DFT results

We ran DFT (HSE06) on FeO [P21/c] (start: HSE06) and found that its band gap of the HSE06 run from which G0W0 starts is 1.99 eV.
We ran DFT (HSE06) on rhombohedral CrInO3 [R3c] (start: HSE06) and found that its band gap of the HSE06 run from which G0W0 starts is 3.45 eV.
We ran DFT (HSE06) on monoclinic CrO2H2 [C2/m] (start: HSE06) and found that its band gap of the HSE06 run from which G0W0 starts is 3.18 eV.
When monoclinic MnCdO2 [C2/m] (start: HSE06) is calculated with DFT (HSE06), the band gap of the HSE06 run from which G0W0 starts is 1.14 eV.
When ReO3-type iron(III) fluoride [Pm-3m] is calculated with DFT (HSE06), the band gap of the HSE06 run from which G0W0 starts is 5.57 eV.
We ran DFT (HSE06) on rhombohedral nickel trifluoride [R-3] (start: HSE06) and found that its band gap of the HSE06 run from which G0W0 starts is 2.00 eV.